Simulation summary

## Pd2Al3 (P-3m1), free-standing 1.17 nm thick (10-10) film, 10 atomic layers, both faces Al-terminated
PBEsol on rescaled r2SCAN geometries results
remark: this method missed its lab check on elements' work functions
work function: 4.03 eV

## initially clean Ir(100) after adsorption of 13.6 O atoms per nm², periodic surface cell, 1.18 nm² in area
r2SCAN+rVV10 results
remark: this method missed its lab check on level shifts
work function Φ: 7.57 eV
work function change relative to the unmodified surface: 1.83 eV

## initially clean Nb(110) after adsorption of 3.3 I atoms per nm², periodic surface cell, 0.92 nm² in area
r2SCAN+rVV10 results
remark: this method missed its lab check on level shifts
work function Φ: 4.01 eV
work function change relative to the unmodified surface: -0.68 eV